DFT results

- FePt2 [P63/mmc], (11-20) surface, 8.6 Å film: DFT (PBEsol) DOS within ~0.2 eV of EF 0.923 states/eV per atom, largest single-site spin moment (m_max) 3.251 Bohr magnetons
- CsNa2P [Pmmn, #59], V(P) (q = 0) defect, 32 atoms per supercell, pure elements as reference: PET-MAD-S 1.6 (machine-learned potential) defect formation energy 2.7 eV
- Hf2TaS5Te [Cm, #8], 2D slab, 2-layer: r2SCAN+D3(BJ)+SOC calculated band gap 0.0 eV
- Na2LiCoH6 [Fm-3m], (110) surface, 4.9 Å film: DFT (PBEsol) γ_surf 0.6 J/m^2
- Ga4N3As [Pm, #6], V(Ga) (q = 0) defect (site 7 of 8), 32-atom supercell: WC DOS within ~0.4 eV of EF 0.099 states/eV per atom
- (100)-oriented RbLiBr2 surface [Immm, #71], 8.5 Å thick: PET-OMAD-S (machine-learned potential) γ_surf 0.2 J/m^2
- Cs2TaOCl5 [I4mm], neutral O vacancy, 36-atom cell: hybrid DFT (HSE06) calculated largest gap near EF 3.270 eV, largest single-site spin moment (m_max) 0.824 Bohr magnetons
- SrMn2F6 [C2/m, #12]: HSEsol (remark: not the ground state) largest single-site spin moment (m_max) 4.405 Bohr magnetons